First-principles data

monoclinic VW2S4 (space group C2/m); hybrid DFT (HSE06); DOS within ~0.2 eV of EF: 0.166 states/eV per atom; spin polarization near the Fermi level: -9.05 %; largest single-site spin moment (m_max): 2.511 μB
monoclinic SnGe3C2 (space group Cm), external pressure of 4 GPa; DFT (LDA) (remark: doubtful); DOS within ~0.2 eV of EF: 0.237 states/eV per atom
Ca2LuWO6 (space group C2/m); hybrid DFT (HSE06) (remark: doubtful: the cells may be in different spin or electronic states, so their differences needn't come from the stated change); DOS within ~0.2 eV of EF: 0.249 states/eV per atom
rhombohedral MgFeF6 (space group R-3); AM05 (remark: doubtful: the average over energy may be far from the value at the Fermi level itself, and can even change the other way); DOS within ~0.2 eV of EF: 0.908 states/eV per atom
Heusler YCu2In (space group Fm-3m); BLYP; DOS within ~0.2 eV of EF: 0.388 states/eV per atom; average Fermi velocity: 6.666 10⁵ m/s
orthorhombic TiRu2RhAl2 (space group Cmmm); hybrid DFT (HSE06); DOS within ~0.2 eV of EF: 0.240 states/eV per atom
LaYGa2Ge2 (space group P-3m1); DFT-PBEsol (remark: doubtful: the cell's symmetry or starting geometry may have kept it from a lower structure); DOS within ~0.2 eV of EF: 0.310 states/eV per atom; unscreened plasma energy averaged over polarisation directions: 3.388 eV; ωp (basal plane): 3.637 eV; unscreened plasma frequency along c: 2.825 eV; orientation-averaged ρλ product: 26.93 10⁻¹⁶ Ω m²; ρλ perpendicular to the c-axis: 24.30 10⁻¹⁶ Ω m²
tetragonal PdNiCuSn (space group I-4m2); DFT-PBEsol; DOS within ~0.2 eV of EF: 0.440 states/eV per atom; average Fermi velocity: 6.370 10⁵ m/s; polycrystalline shear modulus in the Voigt-Reuss-Hill approximation: 48.71 GPa; polycrystalline Young's modulus (Hill): 133.3 GPa; elastic constant C11: 207.2 GPa; elastic constant C12: 140.1 GPa
Sc5SbAs4 (space group Immm); DFT-PBEsol; DOS within ~0.2 eV of EF: 0.165 states/eV per atom; polycrystalline shear modulus in the Voigt-Reuss-Hill approximation: 51.36 GPa; polycrystalline Young's modulus (Hill): 128.9 GPa; Poisson's ratio (Hill): 0.254; longitudinal sound speed in the polycrystalline material: 5.487 km s⁻¹; transverse elastic wave velocity in the polycrystal: 3.149 km s⁻¹
orthorhombic MgCuTe2 (space group Amm2); WC; DOS within ~0.2 eV of EF: 0.403 states/eV per atom; average Fermi velocity: 5.289 10⁵ m/s
hexagonal YZnGa (space group P6_3mc), external pressure of 4 GPa; MS1; DOS within ~0.2 eV of EF: 0.181 states/eV per atom
Ti2Mo (space group P4/mmm); mBEEF; DOS within ~0.2 eV of EF: 1.632 states/eV per atom